ordered Ga0.4Al0.6Sb (space group Cm), neutral Al-site vacancy (V_Al) (site 1 of 3), 30-atom cell, from the pure elements | DFT (r2SCAN) | defect formation enthalpy ΔHf: 2.76 eV
HfSnS3Se (space group P3m1), Cl substituting for S (site 2 of 3), 1 in 12 | PBE+D3(BJ) | substitution energy: -0.06 eV
Cu3TaSe2S2 (space group Cmm2) | DFT-PBEsol | ω_max(Γ) of the simulation cell: 407.0 cm⁻¹ | alloy formation enthalpy from the P-43m parent compounds Cu3TaSe4 and Cu3TaS4: -3.915 meV/atom
monoclinic chromium(III) chloride, 2D slab, 1 layer | rev-vdW-DF2 | cleavage energy: 0.21 J/m²
Sn3Ge3Se3Te2S (space group Amm2) | PET-OMAD-S (machine-learned potential) | ω_max(Γ) of the simulation cell: 224.4 cm⁻¹
RhCo (11-20) surface (space group R-3m), 3.9 Å film | DFT-PBEsol | mean density of states in a window of roughly ±0.2 eV centred on EF: 1.672 states/eV per atom | spin polarization around the Fermi energy: -29.57 % | max. atomic spin moment ms: 2.050 μB
rock-salt TiN (space group Fm-3m), As substituting for N, 1 in 16 | DFT-PBEsol | substitution energy: 5.95 eV
MoRu3 (0001) surface (space group P63/mmc), 8.6 Å film | MACE-MPA-0 (machine-learned potential) | specific surface energy: 2.45 J/m²
ScTe (space group P63/mmc), neutral Sc interstitial, 32-atom cell, Te-rich | DFT-PBEsol | defect formation enthalpy ΔHf: 4.60 eV
CsKSnCl6 (space group F-43m) | DFT-PBEsol (remark: doubtful) | hole effective mass (harmonic mean over directions): 1.518 m_e
Cd2AlCr3S8 (space group R-3m) | DFT-PBE (remark: doubtful) | hole effective mass (harmonic mean over directions): 2.095 m_e
BaSn5 (11-20) surface (space group P6/mmm), 8.0 Å film | DFT-PBEsol | vacuum work function: 3.73 eV
CdInAlO4 (11-20) surface (space group R3m), 5.0 Å film | DFT-PBEsol | specific surface energy: 1.09 J/m²
SiTe2 (space group I-42d) | SevenNet-l3i5 (machine-learned potential) | formation enthalpy: -0.06 eV per atom
BaMnGe (100) surface (space group P4/nmm), 9.9 Å film | rev-vdW-DF2 (remark: doubtful: it includes the strain energy of another functional's geometry) | specific surface energy: 0.89 J/m²
SiCO4, (010) surface slab, about 8 Å thick (on the ordered crystal's own axes), with Te for the outermost O | MS2 | calculated energy band gap: 1.91 eV